First-principles data

Q: What does HSE06 ΔSCF on r2SCAN+rVV10 geometries give for an N atom (in C3H9AlNO; bonded to 2 H and Al) of the adsorbed product of the step N-AlMe(OiPr)* + NH3 → N-Al(NH2)(OiPr)* + CH4 (earlier: AlMe2(OiPr) monomer binds at N-H and loses Me as CH4) on NH<sub>2</sub>/NH-terminated β-Si<sub>3</sub>N<sub>4</sub>(0001) with 6.0 NH<sub>2</sub> nm⁻² and 6.0 NH nm⁻² (surface coverage 0.67 nm⁻²) (remark: not checked against measurements; the product may have lower forms)?
A: The ΔBE(N 1s) vs. gas-phase NH<sub>3</sub> (reference N bonded to 3 H) is -4.04 eV.